{"compound": "an O vacancy near the interface of HfO2/SiO2 on Si(110)", "system": "1.9 Å into the amorphous SiO2 from interface 1, the upper (110) face of Si against SiO2, total charge 0, reaction: Si-Si + H2 → Si-H + H-Si", "method": "HISS", "remark": "one path at one site in one model; not checked against measurements", "energy of the initial state with respect to the neutral site plus free H2 [eV]": 0.43, "saddle-point energy relative to the neutral site and H2 at infinite separation [eV]": 2.32, "FS energy referenced to the separated reactants, neutral site and gas-phase H2 [eV]": -0.11}
{"compound": "the gas-phase reaction SiH3(NiPr2) + NH3 → SiH2(NH2)(NiPr2) + H2", "method": "ωB97M(2)//PBE0-D3(BJ)", "remark": "not checked against measurements; the barrier from the reactants' complex may be much higher", "one-step barrier height in enthalpy at 298 K with respect to the free reactants [kJ/mol]": 157.6}
{"compound": "first intermediate for Si-O bond breaking with aqueous HF2⁻ as the etching species (SiO2 represented by the Si(OSiH3)F2-OSiH3 cluster)", "system": "3 further explicit waters, etchant at 1 mol/L, associative path; at this point: adduct", "method": "ωB97M-V/SMD//B3LYP-D4", "Wiberg bond order (WBO) of the silicon–oxygen bond to the leaving group": 0.67, "q_IAO(central Si) [e]": 1.99, "leaving O atom charge (IAO) [e]": -1.01}
{"compound": "one Sn atom replacing one Si atom 2.5 Å under the Si-terminated (112) face of WSi2 in its tetragonal form", "method": "rev-vdW-DF2", "remark": "this method missed its lab check on pure metals", "E_sub (Sn replacing Si, solid α-Sn and solid Si references) [eV]": 2.29, "segregation energy ΔE_seg referenced to a like site 4.4 Å beneath the surface (negative values favour this site) [eV]": 0.29}
{"compound": "reaction of adsorbed MoO2Cl2 with adsorbed SiH3 to form adsorbed MoO2Cl and SiH3Cl on Mo(321)", "method": "harmonic transition-state theory on RPBE//rev-vdW-DF2", "remark": "only an estimate, as no saddle converged; further bonds break past the saddle", "log10 of the forward rate constant in s⁻¹ at 200 °C, per site at unit coverages": -4.0, "log10 of the forward rate constant in s⁻¹ at 300 °C, per site at unit coverages": -0.8, "log10 of the forward rate constant in s⁻¹ at 400 °C, per site at unit coverages": 1.4, "log10(k_rev/s⁻¹) at 300 °C, per site at unit coverages": 8.5}
{"compound": "a-SiCN:H (39 at.% H, Si36N22C28H54)", "system": "reaction Si-N + H2 → Si-H + H-N of one molecule with one Si-N bond, single representative site, d(Si–N) = 1.77 Å, attacked Si coordination: 1 N + 3 C, leaving N coordination: 3 Si, ∠Si–N–Si = 113° and 119° to the breaking bond", "method": "PBE0-D3(BJ) on r2SCAN+rVV10 geometries", "remark": "not checked against measurements; the glass is a bond-switching model", "insertion energy of the intact molecule from the gas phase to a site beside the bond in the empty glass [eV]": -0.12}
{"compound": "AlN(10-10), with one F on each top Al and one H on each top N, after adsorbing 8.6 HF per nm²", "system": "removal of one surface atom as NH3(g), 0.93 nm² cell", "method": "r2SCAN+rVV10", "remark": "not checked against measurements; a rebuilt layer, which a real surface needn't reach; an upper bound", "removal energy of the most easily removed site found, with surface species providing any ligands [eV]": 1.73}
{"compound": "rock salt Al0.75Sc0.25N with La on 4.17% of the cation sites", "system": "stress-free, one quasi-random Al34Sc12La2N48 cell", "method": "HSE06 on r2SCAN+rVV10 geometries", "remark": "not checked against measurements", "VBM relative to wurtzite, aligned at the anions [eV]": 1.06, "LUMO level relative to the wurtzite phase's LUMO, aligned at the anions [eV]": -0.74}
{"compound": "β-silicon carbide", "system": "Ge_Si, neutral, defect concentration 1 × 10²⁰ cm⁻³", "method": "r2SCAN + T-matrix and Boltzmann transport", "remark": "this method missed its lab check; may not be converged in the phonon mesh", "lattice thermal conductivity (T = 300 K, boundary mean free path Λ_b = 20 nm) [W/m·K]": 31.2, "lattice thermal conductivity (T = 300 K, boundary mean free path Λ_b = 100 nm) [W/m·K]": 70.6, "lattice thermal conductivity (T = 300 K, boundary mean free path Λ_b = 1000 nm) [W/m·K]": 125}
{"compound": "gas-phase ion-pair dissociation e⁻ + RhOCl → RhCl⁺ + O⁻ + e⁻", "method": "B2GP-PLYP-D3(BJ)//ωB97X-D3(BJ)", "remark": "not checked against measurements", "0 K thermochemical limit for the reaction [eV]": 11.72}
{"compound": "4H-SiC (P63mc) with As on 0.781% of the Si sites (3.8×10²⁰ cm⁻³)", "system": "periodic array of neutral dopants, site beside 4 C (quasi-cubic), at the undoped r2SCAN lattice, site symmetry 3m", "method": "DFT-r2SCAN", "remark": "the same calculation in HSE06 missed its lab check; another form is close in energy, and other methods may prefer it", "optical effective mass change with SOC relative to the value without SOC (undoped host, rigid bands, equal electron count) [%]": 0.0}
{"compound": "PbNbS2", "space_group": "P63/mmc", "system": "r2SCAN structure", "method": "r2SCAN + Boltzmann transport with a constant mean free path", "remark": "not checked against measurements", "orbital MR (B ⊥ I, Bλ = 100 T nm, three-axis average) [%]": 1.1, "orbital MR (B ⊥ I, Bλ = 1000 T nm, three-axis average) [%]": 18, "longitudinal orbital MR (three-axis average, field × mean free path = 100 T nm) [%]": 0.53, "longitudinal orbital MR (three-axis average, field × mean free path = 1000 T nm) [%]": 5.1}